First-principles data

Pb4SnSe5(11-20) surface (space group R-3m, no. 166), 8.6 Å thick
functional: DFT (PBEsol)
surface energy: 0.35 J m-2

α-Ga2O3(0001) surface, 6.7 Å thick
functional: rev-vdW-DF2
remark: doubtful: it includes the strain energy of another functional's geometry
surface energy: 1.23 J m-2

MnFe6(001) surface (space group C2/m, no. 12), 14.4 Å thick
functional: DFT (PBEsol)
remark: doubtful
surface energy: 3.77 J m-2

ordered HgS0.2Se0.8(11-20) surface (space group R3m, no. 160), 4.3 Å thick
functional: PET-MAD-S 1.6 (machine-learned potential)
surface energy: 0.18 J m-2

YAgSe2(11-20) surface (space group P3m1, no. 156), 6.2 Å thick
functional: DFT-LDA
surface energy: 0.70 J m-2

Hg2ZnSSe2(010) surface (space group Cm, no. 8), 8.5 Å thick
functional: Stillinger-Weber (force field)
surface energy: 0.69 J m-2

Au(111) surface (space group Im-3m, no. 229), 8.4 Å thick
functional: PET-OMat-S (machine-learned potential)
surface energy: 0.87 J m-2
experiment: Au (fcc, Fm-3m): mean surface energy = 1.4 J/m²

Cd2PI(11-20) surface (space group P3m1, no. 156), 6.5 Å thick
functional: DFT (PBE)
remark: doubtful: it includes the strain energy of another functional's geometry
surface energy: 0.28 J m-2

In2AlAs3(100) surface (space group I-4m2, no. 119), 8.4 Å thick
functional: DFT (PBE)
remark: doubtful: it includes the strain energy of another functional's geometry
surface energy: 0.51 J m-2

PdAuSn8(010) surface (space group C222, no. 21), 11.5 Å thick
functional: PET-OMat-S (machine-learned potential)
surface energy: 0.30 J m-2

MgCdZn2O4(11-20) surface (space group P3m1, no. 156), 6.7 Å thick
functional: PBEsol+D3(BJ)
remark: doubtful: it includes the strain energy of another functional's geometry
surface energy: 1.36 J m-2

Na3ScCl6 (space group P21/c), (010) surface, 14.4 Å film
functional: RPBE
remark: doubtful: it includes the strain energy of another functional's geometry
surface energy: 0.24 J m-2